First-principles data

HSE06 predicts that Cs2CdS2 in Ibam, #72 has a V/N of 35.5 Å³ per atom.